DFT results

| compound | space group | case | theory | calculated band gap Eg [eV] |
|---|---|---|---|---|
| BaSrCa2Sb2O | I4mm | -3.6% biaxial strain in the (001) plane, other dimensions held | r²SCAN | 0.78 |
| monoclinic RhCu₅ | P2/m, no. 10 | - | HSE | 0.00 |
| monoclinic CuCdAlSe₃ | Cm, no. 8 | - | GGA-PBEsol | 0.21 |
| rhombohedral barium hexafluoronickelate(IV) | R3̄m, no. 166 | +2% uniaxial deformation along [11̄00] | r2SCAN0 | 4.94 |